DFT results

Hf2 Mg2 Nb1 (I4/mmm) | DFT-r2SCAN | D_calc: 7.745 g/cc | nearest-neighbor distance averaged over all atoms: 3.018 Å | cell parameter a: 3.018 Å | cell length c: 23.47 Å | average of the 12 shortest interatomic distances from the Nb site: 3.034 Å
C3 Hf5 Ta1 V1 (P3m1) | DFT-r2SCAN | D_calc: 11.99 g/cc | nearest-neighbor distance averaged over all atoms: 2.336 Å | cell parameter a: 3.210 Å | cell length c: 18.00 Å | average of the 6 shortest interatomic distances from the V site: 2.908 Å
Mn1 O8 Sn2 Ta1 (Cmm2) | DFT-r2SCAN | D_calc: 7.114 g/cc | nearest-neighbor distance averaged over all atoms: 1.979 Å
Nb1 Ta1 Zn6 (P4/mmm) | DFT-r2SCAN | D_calc: 9.369 g/cc | nearest-neighbor distance averaged over all atoms: 2.752 Å | cell parameter a: 3.895 Å | cell length c: 7.784 Å | average of the 12 shortest interatomic distances from the Ta site: 2.752 Å
Mg2NF (Fd-3m) | DFT-r2SCAN | D_calc: 3.097 g/cc | nearest-neighbor distance averaged over all atoms: 2.156 Å | cell parameter a: 8.880 Å | average of the 6 shortest interatomic distances from the Mg site: 2.230 Å [experimental value: Mg2NF (tetragonal, I41/amd): density 3.07 g/cm³ (X-ray density, powder X-ray diffraction)]
In5GeS4 (I4/m) | DFT-r2SCAN | D_calc: 5.741 g/cc | nearest-neighbor distance averaged over all atoms: 2.724 Å | cell parameter a: 8.944 Å | cell length c: 5.605 Å | average of the 6 shortest interatomic distances from the In site: 2.822 Å
Mg1 Se2 (R-3m) | DFT-r2SCAN | D_calc: 4.083 g/cc | nearest-neighbor distance averaged over all atoms: 2.493 Å | cell parameter a: 4.168 Å | cell length c: 14.78 Å | d_avg (Se site to first-shell neighbours): 2.379 Å
Pb3 Se1 Te2 (Pmmn) | DFT-PBEsol | D_calc: 8.331 g/cc | nearest-neighbor distance averaged over all atoms: 3.102 Å | cell parameter a: 4.470 Å | cell parameter along the b axis: 13.42 Å | cell length c: 6.350 Å | average of the 6 shortest interatomic distances from the Pb site: 3.169 Å
OsF6 (P-31m) | r2SCAN+D3(BJ) | D_calc: 5.434 g/cc | nearest-neighbor distance averaged over all atoms: 1.853 Å | cell parameter a: 4.858 Å | cell length c: 4.548 Å | average of the 6 shortest interatomic distances from the Os site: 1.853 Å [experimental value: OsF6 (cubic, Im-3m): density 4.1 g/cm³ (298 K)]
Cu1 Hg1 Na1 S4 Si1 (I-4) | DFT-HSE06 | D_calc: 4.234 g/cc | nearest-neighbor distance averaged over all atoms: 2.285 Å | cell parameter a: 5.553 Å | cell length c: 11.28 Å | average of the 4 shortest interatomic distances from the Na site: 2.653 Å
Co4 Ni3 Pt3 (P3m1) | DFT-PBEsol | D_calc: 13.60 g/cc | nearest-neighbor distance averaged over all atoms: 2.495 Å | cell parameter a: 2.616 Å | cell length c: 20.53 Å | average of the 12 shortest interatomic distances from the Ni site: 2.543 Å
Fe1 Hf2 Pb1 (Cmcm) | DFT-PBEsol | D_calc: 13.51 g/cc | nearest-neighbor distance averaged over all atoms: 2.774 Å | cell parameter a: 3.250 Å | cell parameter along the b axis: 21.69 Å | cell length c: 4.325 Å | average of the 2 shortest interatomic distances from the Pb site: 2.771 Å
Pt6 Sn1 Ta1 (P4/mmm) | DFT-r2SCAN | D_calc: 19.03 g/cc | nearest-neighbor distance averaged over all atoms: 2.776 Å | cell parameter a: 3.994 Å | cell length c: 8.043 Å | average of the 12 shortest interatomic distances from the Sn site: 2.881 Å
C3 Te2 (Cmce), at a pressure of 8 GPa | r2SCAN+D3(BJ) | D_calc: 6.138 g/cc | nearest-neighbor distance averaged over all atoms: 1.635 Å | shortest bond length from C to its first coordination sphere: 1.300 Å | maximum first-shell bond length around carbon: 1.300 Å | volumetric change: -39.08 %
Cl6 Hf2 Rb1 (P-31m) | DFT-r2SCAN | D_calc: 4.171 g/cc | nearest-neighbor distance averaged over all atoms: 2.625 Å | cell parameter a: 6.019 Å | cell length c: 8.315 Å | average of the 6 shortest interatomic distances from the Rb site: 3.279 Å
La2 Sb1 Se1 (Fd-3m) | DFT-r2SCAN | D_calc: 6.249 g/cc | nearest-neighbor distance averaged over all atoms: 3.146 Å | cell parameter a: 12.67 Å
B8 Mn1 Re1 (P2/m) | DFT-r2SCAN | D_calc: 7.008 g/cc | nearest-neighbor distance averaged over all atoms: 1.812 Å | cell parameter a: 4.776 Å | cell parameter along the b axis: 2.954 Å | cell length c: 5.502 Å | conventional unit-cell parameter β: 90.22 degrees
Ag2 Cu2 Rh3 (I4/mmm) | DFT-r2SCAN | D_calc: 10.93 g/cc | nearest-neighbor distance averaged over all atoms: 2.661 Å
YCu2BiO2Se2 (Cmm2), Cmm2 order | DFT-HSE06 | D_calc: 7.593 g/cc | nearest-neighbor distance averaged over all atoms: 2.387 Å | cell parameter a: 5.505 Å | cell parameter along the b axis: 16.50 Å | cell length c: 8.880 Å
Ag1 Hg1 Rb1 Se2 (I-4m2) | DFT-HSE06 | D_calc: 6.471 g/cc | nearest-neighbor distance averaged over all atoms: 2.950 Å | cell parameter a: 4.412 Å | cell length c: 14.55 Å | average of the 4 shortest interatomic distances from the Se site: 2.765 Å
VMoB3 (Cmcm) | DFT-r2SCAN | D_calc: 6.767 g/cc | nearest-neighbor distance averaged over all atoms: 1.978 Å
CuSnNS (R-3m) | DFT-r2SCAN | D_calc: 6.351 g/cc | nearest-neighbor distance averaged over all atoms: 2.236 Å | cell parameter a: 3.639 Å | cell length c: 31.23 Å | average of the 4 shortest interatomic distances from the Sn site: 2.191 Å
Cd3 Hg2 Te5 (R3m) | DFT-HSE06 | D_calc: 6.467 g/cc | nearest-neighbor distance averaged over all atoms: 2.841 Å | cell parameter a: 4.643 Å | cell length c: 56.79 Å | average of the 4 shortest interatomic distances from the Cd site: 2.842 Å
C8 Sc3 Ti5 (R-3m) | DFT-r2SCAN | D_calc: 4.415 g/cc | nearest-neighbor distance averaged over all atoms: 2.199 Å | cell parameter a: 6.288 Å | cell length c: 15.50 Å | average of the 6 shortest interatomic distances from the C site: 2.229 Å